First-principles data

compound; system; method; remark; oxygen partial atomic charge (IAO scheme, ground state) [e]
SiO2 on Si(110); "O atom (bonded to 2 Si at 1.64 to 1.67 Å with an angle of 141°; 2.6 Å from the defect's centre; 0.4 Å into the Si from the interface) at a Si vacancy (charge 0; 2.9 Å into the Si from the interface) in a stack"; HSE06; one small model of the interface; -0.90
amorphous In3GaZn2O8 with an amorphous Al2O3 overlayer; "O atom (bonded to 1 Ga at 1.84 Å and 2 In at 2.15 to 2.18 Å; 5.1 Å from the defect's centre; 1.3 Å into the amorphous In3GaZn2O8 from the interface) at an O vacancy (charge 0; 1.1 Å into the amorphous In3GaZn2O8 from the interface) in a stack"; HSE06; "one small model of the interface; includes a wider rearrangement of the stack; atoms move off their sites"; -0.82
amorphous In2O3 with an amorphous HfO2 overlayer; "O atom (bonded to 3 In at 2.02 to 2.05 Å; 3.1 Å from the defect's centre; 3.0 Å into the amorphous In2O3 from the interface) at an In vacancy with added 3 H (charge +2; 3.5 Å into the amorphous In2O3 from the interface) in a stack"; HSE06; "one small model of the interface; includes a wider rearrangement of the stack"; -0.84
nitrided SiO2/4H-SiC (polar faces); "O atom (bonded to 2 Si at 1.60 to 1.71 Å with an angle of 128°; 2.2 Å from the defect's centre; 4.1 Å into the amorphous SiO2 from the interface at the Si face (0001) of 4H-SiC) at interstitial H (charge -1; 2.1 Å into the amorphous SiO2 from the interface at the Si face (0001) of 4H-SiC) in a stack"; HSE06; one small model of the interface; -0.93
Al2O3 on (001)-oriented Ge; "O atom (bonded to 1 Al at 1.86 Å and 2 Ge at 1.91 to 1.93 Å; 4.2 Å from the defect's centre; 0.6 Å into the amorphous Al2O3 from the interface) at a Ge dangling bond (backed by three Ge) with N in place of the Ge (charge -2; 1.2 Å into the Ge from the interface) in a stack"; HSE06; one small model of the interface; -0.77
amorphous SiO2 with an amorphous HfO2 overlayer; "O atom (bonded to 1 Si at 1.62 Å and 1 Hf at 1.96 Å with an angle of 141°; 3.8 Å from the defect's centre; 0.7 Å into the amorphous SiO2 from the interface) at interstitial O (charge -2; 1.1 Å into the amorphous HfO2 from the interface) in a stack"; HSE06; one small model of the interface; -0.83
amorphous Al2O3 on amorphous InGa3Zn2O8; "O atom (bonded to 1 H at 1.00 Å, 1 Al at 1.74 Å and 1 In at 2.13 Å; bonded to the added H; 2.1 Å into the amorphous InGa3Zn2O8 from the interface) at N on O's site with added H (charge +6; 1.6 Å into the amorphous InGa3Zn2O8 from the interface) in a stack"; HSE06; "one small model of the interface; includes a wider rearrangement of the stack; an unsure alignment"; -0.81
ZrO2/SiO2/(001) Si heterostructure; "O atom (bonded to 2 Si at 1.60 to 1.68 Å with an angle of 146°; 2.5 Å from the defect's centre; at the Si/SiO2 interface at the channel's upper face) at interstitial H (charge +1; 0.9 Å into the Si from the Si/SiO2 interface at the channel's upper face) in a stack"; HSE06; one small model of the interface; -0.88
amorphous Al2O3 with an amorphous ZrO2 overlayer; "O atom (bonded to 4 Zr at 2.19 to 2.36 Å; 4.5 Å from the defect's centre; 5.4 Å into the amorphous ZrO2 from the other interface) at an O vacancy (charge +2; 5.6 Å into the amorphous ZrO2 from the interface) in a stack"; HSE06; "one small model of the interface; includes a wider rearrangement of the stack"; -0.84
SiO2 on the polar faces of Al0.25Ga0.75N; "O atom (bonded to 1 Si at 1.64 Å and 2 Ga at 1.95 to 2.10 Å; 2.1 Å from the defect's centre; 0.6 Å into the amorphous SiO2 from the interface at the metal face (0001) of Al0.25Ga0.75N) at a Ga dangling bond (backed by three N) (charge +1; 0.7 Å into the Al0.25Ga0.75N from the interface at the metal face (0001) of Al0.25Ga0.75N) in a stack"; HSE06; one small model of the interface; -0.81
SiO2-on-Si3N4 structure; "added O atom (bonded to 2 Si at 1.61 to 1.63 Å with an angle of 123°; 0.5 Å into the amorphous Si3N4 from the interface) at interstitial O (charge 0; 0.5 Å into the amorphous Si3N4 from the interface) in a stack"; HSE06; one small model of the interface; -0.91
SiO2 on Si0.5Ge0.5(001) strained to Si; "O atom (bonded to 2 Si at 1.63 to 1.64 Å with an angle of 134°; 4.0 Å from the defect's centre; 2.6 Å into the amorphous SiO2 from the interface) at an O vacancy (charge 0; 5.6 Å into the amorphous SiO2 from the interface) in a stack"; HSE06; "one small model of the interface; the alloy is an ordered stand-in"; -0.92
HfO2/SiO2/(001) Si heterostructure; "added O atom (bonded to 2 Si at 1.61 to 1.65 Å with an angle of 137°; 0.8 Å into the Si from the Si/SiO2 interface at the channel's upper face) at interstitial O (charge 0; 0.8 Å into the Si from the Si/SiO2 interface at the channel's upper face) in a stack"; HSE06; one small model of the interface; -0.91
amorphous HfO2 on amorphous In3GaZn2O8; "O atom (bonded to 1 H at 1.00 Å, 1 Ga at 2.02 Å and 2 In at 2.18 to 2.44 Å; bonded to the added H; 3.0 Å into the amorphous In3GaZn2O8 from the interface) at an O vacancy with added 2 H (charge +4; 2.1 Å into the amorphous In3GaZn2O8 from the interface) in a stack"; HSE06; "one small model of the interface; includes a wider rearrangement of the stack; the passivant doesn't stay bonded at the defect"; -0.74
Si0.75Ge0.25(110) strained to Si, with nitrided SiO2 on top; "O atom (bonded to 2 Si at 1.61 to 1.66 Å with an angle of 145°; 3.4 Å from the defect's centre; 0.5 Å into the amorphous SiO2 from the interface) at a Si dangling bond (backed by two Si and one Ge) (charge 0; spin moment 1 μB; 1.0 Å into the Si0.75Ge0.25 from the interface) in a stack"; HSE06; one small model of the interface; -0.89
Al2O3 on (0001) 4H-SiC; "O atom (bonded to 1 H at 0.97 Å, 1 Si at 1.73 Å and 1 Al at 1.93 Å; bonded to the added H; 0.8 Å into the amorphous Al2O3 from the interface at the Si face (0001) of 4H-SiC) at interstitial H (charge +1; 1.2 Å into the amorphous Al2O3 from the interface at the Si face (0001) of 4H-SiC) in a stack"; HSE06; one small model of the interface; -0.73
GeO2 on (001)-oriented Ge; "O atom (bonded to 1 H at 1.00 Å and 2 Ge at 1.81 to 2.06 Å; bonded to the added H; 1.9 Å into the amorphous GeO2 from the interface) at interstitial H (charge -1; 1.0 Å into the amorphous GeO2 from the interface) in a stack"; HSE06; "one small model of the interface; includes a wider rearrangement of the stack; atoms move off their sites; the H stays a proton, with its electrons on the stack's own atoms"; -0.75
amorphous HfO2 on amorphous InGa3Zn2O8; "O atom (bonded to 1 N at 1.29 Å and 1 In at 2.11 Å with an angle of 114°; bonded to the added N; 0.5 Å into the amorphous InGa3Zn2O8 from the interface) at an O vacancy with added N (charge +4; spin moment 1 μB; at the interface) in a stack"; HSE06; "one small model of the interface; includes a wider rearrangement of the stack; atoms move off their sites"; -0.41